DFT results

In2HfCl2Br4 [C2/m], (001) surface, 6.0 Å film; vdW-DF-cx; EA 3.72 eV
Al4PAs2Sb [I-42m], (100) surface, 14.4 Å film; SG4; EA 4.73 eV
monoclinic Sr5N2S2(100) [C2/m, no. 12], 11.3 Å film; DFT-r2SCAN; EA 1.90 eV
PtSSe [C2/m], sheet, 1 layer; HSE06+D3; EA 4.24 eV
tetragonal TlS(101) [I4/mcm, no. 140], 10.2 Å film; HSE06@PBE; EA 3.44 eV
monoclinic In2Ga2Se3Te [Pm, no. 6], 2D slab, 1 layer; HSE06+D3 (remark: doubtful); EA 4.14 eV
MgHgZnTe3 [Cm], (010) surface, 8.9 Å film; BEEF-vdW; EA 4.01 eV
orthorhombic FrNa2Bi(010) [Pmmn, no. 59], 7.6 Å film; DFT-HSE06 (remark: doubtful: this k-mesh is coarse for a metal); EA 2.36 eV